Simulation summary

According to r2SCAN, B2NP (P3m1) (uniaxial ε_[0001] = +3%, ε⊥ = 0) has an E_strain of 15.42 meV/atom and a longitudinal stress in uniaxial tension (+) or compression (−) of 18.27 GPa.

At the PET-OMat-S (machine-learned potential) level, cubic Ba2BiTaO6 (biaxially strained by +1% in the (110) plane, cell otherwise fixed) shows an E_strain of 2.907 meV/atom and an average in-plane normal stress (+ tensile, − compressive) of 2.746 GPa.

According to PBE, CuAu-ordered Ga2PAs (P-4m2) (+2% (100) biaxial strain) has an E_strain of 7.830 meV/atom and an average in-plane normal stress (+ tensile, − compressive) of 2.914 GPa.

According to PET-OMat-S (machine-learned potential), Mg2PdZn (P4/mmm) ([110] axis strained uniaxially by -1%) has an E_strain of 0.385 meV/atom and a longitudinal stress in uniaxial tension (+) or compression (−) of -0.716 GPa.

At the PBEsol level, GeSi7 (Pm) ([010]–[100] shear strain: +3%) shows an E_strain of 2.652 meV/atom and a shear stress component of 1.391 GPa.

According to MACE-MPA-0 (machine-learned potential), a sheet of TiOCl (+2.4% biaxial strain in its plane) has an E_strain of 9.663 meV/atom and an average in-plane stress (tensile positive) of 2.870 N/m.

According to EAM (force field), TaMo (R-3m) (+1.5% (0001) biaxial strain) has an E_strain of 8.825 meV/atom and an average in-plane normal stress (+ tensile, − compressive) of 5.599 GPa.

According to r2SCAN, wurtzite InP (P6_3mc) (uniaxial ε_[0001] = +2%, ε⊥ = 0) has an E_strain of 4.243 meV/atom and a longitudinal stress in uniaxial tension (+) or compression (−) of 2.606 GPa.

At the PET-OMat-S (machine-learned potential) level, AlB2-type ZrB2 ([11-20] axis strained uniaxially by +2.4%) shows an E_strain of 8.440 meV/atom and a longitudinal stress in uniaxial tension (+) or compression (−) of 10.73 GPa.

According to r2SCAN, zinc blende CuBr (+1% (001) biaxial strain) has an E_strain of 0.405 meV/atom and an average in-plane normal stress (+ tensile, − compressive) of 0.297 GPa.

At the SevenNet-l3i5 (machine-learned potential) level, NbO2 (C2/m) (+1.2% (100) biaxial strain) shows an E_strain of 2.012 meV/atom and an average in-plane normal stress (+ tensile, − compressive) of 1.973 GPa.

According to SevenNet-l3i5 (machine-learned potential), HfTi3O8 (Cmmm) (-0.5% (001) biaxial strain) has an E_strain of 0.573 meV/atom and an average in-plane normal stress (+ tensile, − compressive) of -1.648 GPa.

According to PBE, NaCu7O4 (C2/m) ([010]–[001] shear strain: +1.5%) has an E_strain of 0.044 meV/atom and a shear stress component of 0.047 GPa.

At the PBEsol level, Bi3Se4Br (C2/m) ([010] axis strained uniaxially by +1.6%) shows an E_strain of 1.334 meV/atom and a longitudinal stress in uniaxial tension (+) or compression (−) of 0.965 GPa.

According to PET-OMat-S (machine-learned potential), monoclinic InGaO3 (C2/m) (biaxially strained by +4.5% in the (010) plane, cell otherwise fixed) has an E_strain of 43.61 meV/atom and an average in-plane normal stress (+ tensile, − compressive) of 10.94 GPa.

According to EAM (force field), FeCoPdNi (Pmmm) (+3.6% shear strain between [001] and [100]) has an E_strain of 4.173 meV/atom and a shear stress component of 3.023 GPa.

At the PW91 level, HgZn2Sn3P6 (P-4m2) (biaxially strained by +2% in the (110) plane, cell otherwise fixed) shows an E_strain of 7.931 meV/atom and an average in-plane normal stress (+ tensile, − compressive) of 2.495 GPa.

At the PET-OMat-S (machine-learned potential) level, TaNbP4 (Cm) (+1.5% uniaxial strain along [100], other dimensions held) shows an E_strain of 3.420 meV/atom and a longitudinal stress in uniaxial tension (+) or compression (−) of 4.437 GPa.

According to PET-MAD-S 1.6+D3(BJ) (machine-learned potential), AlN (-0.8% (10-10) biaxial strain) has an E_strain of 1.674 meV/atom and an average in-plane normal stress (+ tensile, − compressive) of -3.311 GPa.

According to CHGNet 0.3.0 (machine-learned potential), La2SO6 (C2/c) (+1.6% (010) biaxial strain) has an E_strain of 2.580 meV/atom and an average in-plane normal stress (+ tensile, − compressive) of 1.808 GPa.

At the Stillinger-Weber (force field) level, a two-dimensional structure of WS2 (ε_biax = +1% in plane) shows an E_strain of 2.623 meV/atom and an average in-plane stress (tensile positive) of 1.474 N/m.

At the PET-MAD-S 1.6+D3(BJ) (machine-learned potential) level, W2SSe3 (P-6m2) (-3% uniaxial strain along [11-20], other dimensions held) shows an E_strain of 12.15 meV/atom and a longitudinal stress in uniaxial tension (+) or compression (−) of -6.624 GPa.

At the PET-MAD-S 1.6 (machine-learned potential) level, GeSi5 (I-4m2) (-1% (110) biaxial strain) shows an E_strain of 1.773 meV/atom and an average in-plane normal stress (+ tensile, − compressive) of -1.438 GPa.

According to MACE-MPA-0 (machine-learned potential), Li2MnV3O8 (P6_3mc) ([1-100]–[0001] shear strain: +4.5%) has an E_strain of 1.617 meV/atom and a shear stress component of 1.055 GPa.

According to PBE, YGaAlN3 (Cm) ([100] axis strained uniaxially by +3%) has an E_strain of 5.811 meV/atom and a longitudinal stress in uniaxial tension (+) or compression (−) of 4.919 GPa.

At the optB88-vdW level, Ba3HfSn2O9 (P4/mmm) (-3% (001) biaxial strain) shows an E_strain of 27.01 meV/atom and an average in-plane normal stress (+ tensile, − compressive) of -10.38 GPa.

According to GFN1-xTB (tight binding), WMoS3Se (P3m1) (-1.5% biaxial strain in the (0001) plane) has an E_strain of 5.229 meV/atom and an average in-plane normal stress (+ tensile, − compressive) of -3.224 GPa.

At the MACE-MPA-0+D3(BJ) (machine-learned potential) level, WMo3S5Se3 (Cm) (+2.4% biaxial strain in the (100) plane, other dimensions held) shows an E_strain of 18.21 meV/atom and an average in-plane normal stress (+ tensile, − compressive) of 6.062 GPa.

At the PET-OMat-S (machine-learned potential) level, Fe3Co2Ni (P-3m1) (+2.25% (0001) biaxial strain) shows an E_strain of 12.85 meV/atom and an average in-plane normal stress (+ tensile, − compressive) of 7.779 GPa.

At the PET-OMAD-S (machine-learned potential) level, Sc5InN6 (C2/m) (+1.6% biaxial strain in the (001) plane, other dimensions held) shows an E_strain of 8.292 meV/atom and an average in-plane normal stress (+ tensile, − compressive) of 7.002 GPa.

According to LAK, HfZrO4 (P-4m2) (+1.5% (100) biaxial strain) has an E_strain of 3.404 meV/atom and an average in-plane normal stress (+ tensile, − compressive) of 3.521 GPa.

According to Tersoff (force field), hexagonal-diamond Ge (P6_3/mmc) ([1-100]–[0001] shear strain: +3%) has an E_strain of 3.394 meV/atom and a shear stress component of 1.595 GPa.